Q: What does r²SCAN give for rhombohedral Ca2CdWO6 (calcium cadmium tungsten oxide) (R3) (remark: doubtful: two programs disagree under PBEsol)?
A: The c-axis length is 14.30 angstrom.